First-principles data

The band of the O-H stretch of OH bonded to Si and Y (one mode per cell) at the reacting site before the step Y-O-H* + HfCl4 → Y-O-HfCl3* + HCl (earlier: YCp3 binds at O-H and loses Cp as CpH, then H2O replaces the grafted group's Cp with OH, releasing CpH (twice)) on α-cristobalite SiO2(101) with 4.9 single silanols per nm² (1.6 nm² cell) was studied in r2SCAN+rVV10 (remark: one OH had gained or lost an atom beforehand, which the equation doesn't show), where its avg. bond length (stretching bonds) equals 0.961 Å.